r²SCAN run on amorphous In-Ga-O with In:Ga = 1:2, O atom (bonded to 2 In and 1 Ga; 3.81 Å from the defect) at interstitial H (charge -1; as a hydroxyl; nearest metals Ga at 2.5 Å, In at 2.7 Å, Ga at 2.8 Å, Ga at 3.0 Å and In at 3.1 Å) (remark: such values missed their lab check; a learned potential made the glass; metals trap two of the electrons, and in HSE06 such forms are almost never as stable as charge +1) finished: quadrupole coupling C_Q of ¹⁷O = 5.32 MHz, field-gradient asymmetry η = 0.12
LAK on r2SCAN geometries run on InGaZnO4 (amorphous), O atom (bonded to 1 In, 1 Ga and 2 Zn; 2.88 Å from the defect) at an O vacancy holding one H (charge -1; as H on metal; the missing O was bonded to 1 In, 2 Ga and 1 Zn; nearest metals Zn at 1.9 Å, Ga at 1.9 Å, In at 2.5 Å, Ga at 2.9 Å and Ga at 3.1 Å) (remark: such values missed their lab check; a learned potential made the glass; it may ionize in a larger cell; metals trap two of the electrons, and in HSE06 such forms are almost never as stable as charge +1; includes a lasting rearrangement of the glass) finished: quadrupole coupling C_Q of ¹⁷O = 2.27 MHz
r²SCAN run on amorphous In-Ga-O with In:Ga = 1:1, O atom (neighbours Ga at 1.84 Å (which has 4 O), Ga at 1.88 Å (3 O), In at 2.17 Å (6 O); 2.49 Å from the defect) at an O vacancy (charge 0; the missing O was bonded to 1 In and 2 Ga; nearest metals Ga at 1.5 Å, In at 1.6 Å, Ga at 2.6 Å, Ga at 3.3 Å and In at 3.4 Å) (remark: such values missed their lab check; a learned potential made the glass) finished: quadrupole coupling C_Q of ¹⁷O = 6.07 MHz, field-gradient asymmetry η = 0.14
HSE06 on r2SCAN geometries run on a-In–Ga–Zn–O with cation ratio In:Ga:Zn = 3:2:1, O atom (bonded to 3 In and 1 Zn at 2.03 to 2.22 Å), no defects, quench #5 (remark: such values missed their lab check; a learned potential made the glass) finished: quadrupole coupling C_Q of ¹⁷O = -2.39 MHz
r²SCAN run on amorphous In-Ga-Zn oxide (In:Ga:Zn = 1:4:1), O atom (bonded to 2 Ga and 1 Zn; 2.52 Å from the defect) at an O vacancy holding two H (charge +2; as one H on metal and a hydroxyl; the missing O was bonded to 3 Ga and 1 Zn; nearest metals Ga at 1.8 Å, Ga at 2.0 Å, Ga at 2.4 Å, Zn at 2.7 Å and Ga at 3.5 Å) (remark: such values missed their lab check; a learned potential made the glass) finished: quadrupole coupling C_Q of ¹⁷O = 6.20 MHz, field-gradient asymmetry η = 0.53
HSE06 on r2SCAN geometries run on amorphous Ga-Zn-O with Ga:Zn = 1:1, O atom (bonded to 2 Ga and 1 Zn; 3.72 Å from the defect) at an O vacancy (charge +2; the missing O was bonded to 1 Ga and 2 Zn; nearest metals Zn at 2.5 Å, Zn at 2.5 Å, Ga at 2.8 Å, Ga at 3.1 Å and Ga at 3.4 Å) (remark: such values missed their lab check; a learned potential made the glass; includes a lasting rearrangement of the glass) finished: quadrupole coupling C_Q of ¹⁷O = 5.71 MHz
r²SCAN run on amorphous In-Zn-O with In:Zn = 5:1, O atom (bonded to 3 In at 2.09 to 2.21 Å), no defects, quench #7 (remark: such values missed their lab check; a learned potential made the glass) finished: quadrupole coupling C_Q of ¹⁷O = -2.18 MHz, field-gradient asymmetry η = 0.86
HSE06 on r2SCAN geometries run on amorphous In-Zn-O with In:Zn = 1:3, O atom (bonded to 3 In and 1 Zn; 3.12 Å from the defect) at an O vacancy (charge +2; the missing O was bonded to 2 In and 2 Zn; nearest metals In at 2.4 Å, In at 2.5 Å, Zn at 2.5 Å, Zn at 2.9 Å and Zn at 2.9 Å) (remark: such values missed their lab check; a learned potential made the glass) finished: quadrupole coupling C_Q of ¹⁷O = -5.07 MHz
HSE06 on r2SCAN geometries run on amorphous In-Ga oxide (In:Ga = 2:1), O atom (bonded to 2 In and 1 Ga at 1.90 to 2.18 Å), defect-free, quenched sample 3 (remark: such values missed their lab check; a learned potential made the glass) finished: quadrupole coupling C_Q of ¹⁷O = 3.71 MHz
HSE06 on r2SCAN geometries run on a-In–Ga–Zn–O with cation ratio In:Ga:Zn = 2:3:1, O atom (bonded to 1 In, 1 Ga and 1 Zn; 2.66 Å from the defect) at an O vacancy with one H 6.0 Å away (charge -1; as H on metal; the missing O was bonded to 1 In and 2 Ga; the metals nearest to the vacant site are In at 2.0 Å, Zn at 2.3 Å, Ga at 2.5 Å, Ga at 3.0 Å and In at 3.1 Å) (remark: such values missed their lab check; a learned potential made the glass; it may ionize in a larger cell; metals trap two of the electrons, and in HSE06 such forms are almost never as stable as charge +1) finished: quadrupole coupling C_Q of ¹⁷O = 4.64 MHz
HSE06 on r2SCAN geometries run on amorphous In-Zn oxide (In:Zn = 1:5), O atom (bonded to 1 In and 3 Zn at 1.93 to 2.29 Å) (the lower in coupling of 2 such), defect-free, quenched sample 3 (remark: such values missed their lab check; a learned potential made the glass; the sign means little, as η is near 1) finished: quadrupole coupling C_Q of ¹⁷O = 2.30 MHz
r²SCAN run on a-In–Ga–Zn–O with cation ratio In:Ga:Zn = 1:3:2, O atom (bonded to 2 Ga and 2 Zn; 3.13 Å from the defect) at an O vacancy holding two H (charge +2; as one H on metal and a hydroxyl; the missing O was bonded to 1 Ga and 3 Zn; nearest metals Zn at 1.8 Å, Zn at 1.9 Å, Ga at 2.2 Å, Zn at 2.9 Å and Ga at 3.3 Å) (remark: such values missed their lab check; a learned potential made the glass) finished: quadrupole coupling C_Q of ¹⁷O = 3.33 MHz, field-gradient asymmetry η = 0.19
LAK on r2SCAN geometries run on amorphous Ga-Zn-O with Ga:Zn = 2:1, O atom (bonded to 2 Ga and 1 Zn; 2.56 Å from the defect) at an O vacancy (charge 0; the missing O was bonded to 3 Ga; nearest metals Ga at 1.4 Å, Ga at 1.9 Å, Ga at 2.7 Å, Zn at 3.2 Å and Ga at 3.5 Å) (remark: such values missed their lab check; a learned potential made the glass; the sign means little, as η is near 1) finished: quadrupole coupling C_Q of ¹⁷O = 4.43 MHz
r²SCAN run on amorphous Ga-Zn-O with Ga:Zn = 5:1, O atom (bonded to 3 Ga; 2.05 Å from the defect) at interstitial H (charge +1; as a hydroxyl; nearest metals Ga at 2.3 Å, Ga at 2.4 Å, Ga at 2.7 Å, Ga at 2.9 Å and Ga at 3.1 Å) (remark: such values missed their lab check; a learned potential made the glass) finished: quadrupole coupling C_Q of ¹⁷O = 4.68 MHz, field-gradient asymmetry η = 0.39
HSE06 on r2SCAN geometries run on amorphous In-Ga-Zn oxide (In:Ga:Zn = 10:1:1), O atom (bonded to 3 In; 2.96 Å from the defect) at an O vacancy holding one H (charge +1; as H on metal; the missing O was bonded to 3 In and 1 Ga; nearest metals Ga at 1.9 Å, In at 2.3 Å, In at 2.5 Å, In at 2.8 Å and In at 3.5 Å) (remark: such values missed their lab check; a learned potential made the glass) finished: quadrupole coupling C_Q of ¹⁷O = 4.26 MHz
HSE06 on r2SCAN geometries run on amorphous In-Ga-O with In:Ga = 1:5, O atom (bonded to 2 In and 2 Ga; 4.00 Å from the defect) at an O vacancy with two H 4.2 and 7.2 Å away (charge +2; as one H on metal and a hydroxyl; the missing O was bonded to 3 Ga; the metals nearest to the vacant site are Ga at 1.9 Å, Ga at 2.2 Å, Ga at 2.3 Å, Ga at 3.0 Å and Ga at 3.0 Å) (remark: such values missed their lab check; a learned potential made the glass) finished: quadrupole coupling C_Q of ¹⁷O = -2.27 MHz
HSE06 on r2SCAN geometries run on a-In–Ga–Zn–O with cation ratio In:Ga:Zn = 1:3:6, O atom (bonded to 1 In and 3 Zn; 2.70 Å from the defect) at an O vacancy holding one H (charge +1; as H on metal; the missing O was bonded to 3 In and 1 Zn; nearest metals In at 2.2 Å, In at 2.5 Å, Zn at 2.5 Å, In at 2.5 Å and In at 3.0 Å) (remark: such values missed their lab check; a learned potential made the glass) finished: quadrupole coupling C_Q of ¹⁷O = -2.46 MHz
HSE06 on r2SCAN geometries run on amorphous In-Ga-Zn oxide (In:Ga:Zn = 2:1:1), O atom (bonded to 2 In, 1 Ga and 1 Zn; 2.74 Å from the defect) at interstitial H (charge -1; as a hydroxyl; nearest metals Ga at 2.2 Å, Zn at 2.3 Å, In at 2.4 Å, In at 3.0 Å and In at 3.0 Å) (remark: such values missed their lab check; a learned potential made the glass; it may ionize in a larger cell; metals trap two of the electrons, and in HSE06 such forms are almost never as stable as charge +1) finished: quadrupole coupling C_Q of ¹⁷O = -3.59 MHz
r²SCAN run on a-In–Ga–Zn–O with cation ratio In:Ga:Zn = 5:1:6, O atom (bonded to 1 In and 3 Zn; 3.20 Å from the defect) at interstitial H (charge +1; as a hydroxyl; nearest metals Zn at 2.4 Å, In at 2.5 Å, In at 2.6 Å, In at 2.7 Å and In at 3.0 Å) (remark: such values missed their lab check; a learned potential made the glass; the structure isn't a minimum in HSE06; the sign means little, as η is near 1) finished: quadrupole coupling C_Q of ¹⁷O = 1.86 MHz, field-gradient asymmetry η = 0.92
LAK on r2SCAN geometries run on amorphous In-Ga-Zn oxide (In:Ga:Zn = 4:1:1), O atom (bonded to 4 In; 3.92 Å from the defect) (the higher in coupling of 2 such) at two interstitial H from a split H2 (charge 0; as one H on metal and a hydroxyl; the metals nearest to either H are In at 1.8 Å, In at 2.6 Å, In at 2.6 Å, In at 2.6 Å and In at 2.7 Å) (remark: such values missed their lab check; a learned potential made the glass) finished: quadrupole coupling C_Q of ¹⁷O = 2.52 MHz
HSE06 on r2SCAN geometries run on a-In–Ga–Zn–O with cation ratio In:Ga:Zn = 1:2:1, O atom (bonded to 2 Ga and 1 Zn; to 3 Ga without the defect; 2.60 Å from the defect) at an O vacancy with one H 2.4 Å away (charge -1; as H on metal; the missing O was bonded to 3 Ga; the metals nearest to the vacant site are Ga at 1.4 Å, Zn at 2.0 Å, Ga at 2.3 Å, Zn at 3.0 Å and Ga at 3.2 Å) (remark: such values missed their lab check; a learned potential made the glass; metals trap two of the electrons, and in HSE06 such forms are almost never as stable as charge +1) finished: quadrupole coupling C_Q of ¹⁷O = 4.59 MHz
r²SCAN run on amorphous Ga-Zn-O with Ga:Zn = 1:2, O atom (bonded to 1 Ga and 3 Zn at 1.85 to 2.08 Å), no defects, quench #6 (remark: such values missed their lab check; a learned potential made the glass) finished: quadrupole coupling C_Q of ¹⁷O = -2.16 MHz, field-gradient asymmetry η = 0.78
HSE06 on r2SCAN geometries run on a-In–Ga–Zn–O with cation ratio In:Ga:Zn = 5:1:3, O atom (bonded to 3 In and 1 Zn at 2.00 to 2.23 Å), no defects, quench #6 (remark: such values missed their lab check; a learned potential made the glass; the sign means little, as η is near 1) finished: quadrupole coupling C_Q of ¹⁷O = 1.57 MHz
LAK on r2SCAN geometries run on amorphous Ga-Zn-O with Ga:Zn = 1:5, O atom (bonded to 1 Ga and 3 Zn; 3.71 Å from the defect) at an O vacancy with one H 2.3 Å away (charge -1; as H on metal; the missing O was bonded to 1 Ga and 3 Zn; the metals nearest to the vacant site are Zn at 1.3 Å, Ga at 1.5 Å, Zn at 2.0 Å, Zn at 2.4 Å and Zn at 3.5 Å) (remark: such values missed their lab check; a learned potential made the glass; metals trap two of the electrons, and in HSE06 such forms are almost never as stable as charge +1; the sign means little, as η is near 1) finished: quadrupole coupling C_Q of ¹⁷O = -1.99 MHz
HSE06 on r2SCAN geometries run on a-In–Ga–Zn–O with cation ratio In:Ga:Zn = 1:1:2, O atom (bonded to 1 Ga and 3 Zn at 1.91 to 2.07 Å), no defects, quench #8 (remark: such values missed their lab check; a learned potential made the glass; the sign means little, as η is near 1) finished: quadrupole coupling C_Q of ¹⁷O = -3.38 MHz
r²SCAN run on a-In–Ga–Zn–O with cation ratio In:Ga:Zn = 2:1:3, O atom (bonded to 1 In and 3 Zn; 3.22 Å from the defect) at interstitial H (charge -1; as H on metal; nearest metals Zn at 1.7 Å, Zn at 1.7 Å, Zn at 2.6 Å, Zn at 2.7 Å and Zn at 3.0 Å) (remark: such values missed their lab check; a learned potential made the glass; usually not the lowest form at this charge; includes a lasting rearrangement of the glass) finished: quadrupole coupling C_Q of ¹⁷O = -1.33 MHz, field-gradient asymmetry η = 0.28
r²SCAN run on Ga2O3 (amorphous), O atom (bonded to 3 Ga at 1.86 to 1.94 Å), no defects, quench #5 (remark: such values missed their lab check; a learned potential made the glass) finished: quadrupole coupling C_Q of ¹⁷O = 5.43 MHz, field-gradient asymmetry η = 0.76
HSE06 on r2SCAN geometries run on amorphous In-Zn-O with In:Zn = 1:1, O atom (bonded to 2 In and 2 Zn; 2.79 Å from the defect) at interstitial H (charge -1; as H on metal; nearest metals Zn at 1.7 Å, Zn at 1.7 Å, Zn at 2.1 Å, In at 3.4 Å and Zn at 3.5 Å) (remark: such values missed their lab check; a learned potential made the glass; usually not the lowest form at this charge; includes a lasting rearrangement of the glass) finished: quadrupole coupling C_Q of ¹⁷O = 3.51 MHz
HSE06 on r2SCAN geometries run on a-In–Ga–Zn–O with cation ratio In:Ga:Zn = 3:1:1, O atom (bonded to 4 In at 2.09 to 2.31 Å), no defects, quench #7 (remark: such values missed their lab check; a learned potential made the glass) finished: quadrupole coupling C_Q of ¹⁷O = -1.99 MHz
HSE06 on r2SCAN geometries run on amorphous In-Ga-O with In:Ga = 3:1, O atom (bonded to 3 In at 2.02 to 2.09 Å), no defects, quench #7 (remark: such values missed their lab check; a learned potential made the glass) finished: quadrupole coupling C_Q of ¹⁷O = 5.81 MHz
HSE06 on r2SCAN geometries run on a-In–Ga–Zn–O with cation ratio In:Ga:Zn = 1:1:4, O atom (bonded to 1 In and 3 Zn; to 2 In and 2 Zn without the defect; 2.72 Å from the defect) at an O vacancy (charge +2; the missing O was bonded to 4 Zn; nearest metals Zn at 1.9 Å, Zn at 2.0 Å, Zn at 2.2 Å, Zn at 2.5 Å and Zn at 3.4 Å) (remark: such values missed their lab check; a learned potential made the glass; includes a lasting rearrangement of the glass) finished: quadrupole coupling C_Q of ¹⁷O = 3.13 MHz
r²SCAN run on a-In–Ga–Zn–O with cation ratio In:Ga:Zn = 2:1:2, O atom (of a hydroxyl; neighbours Zn at 2.07 Å (which has 3 O), In at 2.24 Å (6 O), Zn at 2.25 Å (5 O); H at 0.966 Å; 0.97 Å from the defect) at interstitial H (charge -1; as a hydroxyl; nearest metals Zn at 2.6 Å, Zn at 2.7 Å, In at 2.7 Å, Ga at 3.0 Å and Zn at 3.2 Å) (remark: such values missed their lab check; a learned potential made the glass; it may ionize in a larger cell; metals trap two of the electrons, and in HSE06 such forms are almost never as stable as charge +1; includes a lasting rearrangement of the glass) finished: quadrupole coupling C_Q of ¹⁷O = -6.96 MHz, field-gradient asymmetry η = 0.64